formula	symmetry	case	functional	result
BaZnF4 (barium zinc fluoride)	Cmc2_1	-	r2SCAN	density ρ 5.21 g/cm3; E_hull (compound itself excluded from the hull) 2 meV per atom; cohesion energy 4.58 eV/atom
AgO	P42/mmc	wavelength: 633, thickness: 10	r2SCAN	yellowness (b*) -19; chroma C* 21; total solar absorptance of a smooth, flat surface 53 %; light transmittance τv of a layer of thickness 10 nm under daylight illumination 69 %; spectral bandwidth of optical hyperbolicity 0.01 eV; reflectance difference between polarizations at 633 nm 15 points
Rb2InCrBr6	P-1	-	r2SCAN	E_f -1.40 eV/atom
ThRhBi	F-43m	-	r2SCAN	E_f -0.97 eV/atom
Ba2BeCl6	Fm-3m	-	time-dependent LDA	energy loss at the strongest EEL peak by time-dependent density functional theory 24.5 eV
Ba2NdAlO5	P2_1	-	r2SCAN	density ρ 5.78 g/cm3; E_hull (compound itself excluded from the hull) 14 meV per atom
CuMg2I2Br3	P2_1/m	-	r2SCAN	E_f -1.23 eV/atom
AgAlGeSe4	I-4	-	GLLB-SC	theoretical Eg,dir − Eg (GLLB-SC) 0.02 eV
AgIn2Te3I	P1	-	r²SCAN+rVV10, averaged at 300 K	average effective mass of holes 0.59 m_e
Li5Hg2Bi5	I4mm	-	r²SCAN+rVV10	density ρ 8.74 g/cm3; E_hull (compound itself excluded from the hull) 31 meV per atom; cohesion energy 2.18 eV/atom; density of states at the Fermi level 0.31 per eV per atom
In4SiP	P-3m1	-	r2SCAN	total magnetic moment per atom 0.00 μB per atom
Li4Zn5Si3	P-6m2	-	r²SCAN+rVV10	total solar absorptance of a smooth, flat surface 34 %; plasmonic figure of merit −ε′/ε″ at 633 nm 0.00; reflectance (633 nm) 56 %; light transmittance τv of a layer of thickness 10 nm under daylight illumination 25 %; reflectance difference between polarizations at 633 nm 42 points
Ca2AlSiI	R3m	-	r²SCAN+rVV10	average volume per atom 26.7 Å3/atom
KLiBe2F6	I41/a	-	r²SCAN+rVV10	theoretical lowest direct bandgap 7.84 eV
BaPtAs	P63/mmc	-	PBEsol	room-temperature resistivity 71.1 μΩ cm
TiCrRe2	Fm-3m	-	PBE	density ρ 13.86 g/cm3; E_hull (compound itself excluded from the hull) 30 meV per atom; cohesion energy 6.47 eV/atom; density of states at the Fermi level 0.63 per eV per atom
Ca4NF5	Immm	-	HSE06	theoretical lowest direct bandgap 3.60 eV
Sc3SnN	Pm-3m	-	r2SCAN	room-temperature resistivity 33.2 μΩ cm
HgIn4P4S	R3m	-	HSE06 with spin-orbit coupling	theoretical bandgap energy 1.13 eV
AsO2 (arsenic dioxide)	Pnma	-	r²SCAN with independent particles and G0W0's gap, at long wavelengths	Δn(ω→0) in the IPA 0.021; static refractive index in the independent-particle approximation 1.77
Li3Al	I4/mmm	-	isotropic Eliashberg theory in r²SCAN	r2SCAN superconducting transition temperature from isotropic Eliashberg theory 1.8 K
ThPdGa2	Cmcm	-	PBEsol	room-temperature resistivity 22.7 μΩ cm
KSr2Cu2	P-6m2	-	r2SCAN	ρ(300 K) for 8 nm × 8 nm wire from r2SCAN 26.2 μΩ cm
Sc3S4	P6_3/m	-	a learned potential, on a structure that the potential relaxed and DFT didn't	volume after relaxation with a machine-learning interatomic potential instead of DFT 22.98 Å3/atom; formation energy from a machine-learning potential on its own relaxed structure without DFT relaxation -2.104 eV/atom; ML-potential decomposition energy (negative if stable, structure relaxed by the potential and not by DFT) 92 meV per atom